Calculated properties

awaruite (Ni3Fe), (311) surface plane, 5.3 Å film; PBEsol; surface energy per unit area 2.87 J m⁻²
AuAsTe(010) slab in Cm, No. 8, 4.0 Å film; HSE06; average DOS within approximately ±0.2 eV of the Fermi level 0.319 states/eV per atom
SrMg2Sn2 in P4/nmm, No. 129, Sn(Mg)⁰ defect (5-fold site), 30-atom cell, from the pure elements; PBEsol; E_form 0.72 eV
MgBeZn2Te4(11-20) slab in P3m1, No. 156, 6.4 Å film; r²SCAN; computed bandgap 2.41 eV
TaPt9Cu2 in P4/mmm, No. 123, Nb(Ta) defect, 1 in 4; rev-vdW-DF2; average DOS within approximately ±0.4 eV of the Fermi level 0.883 states/eV per atom
La8As3PS4 in R-3m, N substituting for S (site 2 of 2), 1 in 8; PBEsol; average DOS within approximately ±0.4 eV of the Fermi level 0.357 states/eV per atom
Ir2PtCuAl8 in P422, No. 89, Va(Ir)⁰ defect (next to 8 Al and 2 Pt), 24-atom cell, from the pure elements; PBEsol; E_form 1.89 eV
PbGe2F6(010) slab in C2/m, No. 12, 10.4 Å film; LDA; computed smallest direct gap 3.462 eV